Task: estimate the DFT (PBEsol) result for Lu_Ba in ordered Ba0.5Sr0.5PtAs (space group P-3m1) (1 in every 4 substituted).
Answer: a-axis lattice constant 4.263 Å, c-axis lattice parameter 8.954 Å, average nearest-neighbor distance at the 12-coordinate dopant site 3.288 Å and per-atom volume change ΔV/V_0 -3.418 %